| Formula | Symmetry | Method | Density of electronic states at ε<sub>F</sub> [per eV per atom] |
|---|---|---|---|
| LaAg<sub>3</sub>Ga | Cm | r²SCAN | 0.42 |
| K<sub>2</sub>MnU<sub>2</sub>Te<sub>6</sub> | C2/m | r2SCAN+rVV10 | 0.18 |
| W<sub>10</sub>GeSi<sub>5</sub> | I422 | r²SCAN | 0.46 |
| TaPdPt<sub>6</sub> | P4/mmm | r²SCAN | 0.90 |
| Rb<sub>2</sub>Te<sub>2</sub>Se<sub>3</sub> | C2/m | r2SCAN+rVV10 | 0.29 |
| La<sub>3</sub>Zn<sub>3</sub>Sn<sub>2</sub> | Cmcm | r²SCAN | 0.59 |
| YMg5Pd2 | Immm | r²SCAN | 0.46 |
| La<sub>5</sub>Sn<sub>2</sub>Ge | Pbam | r²SCAN | 0.52 |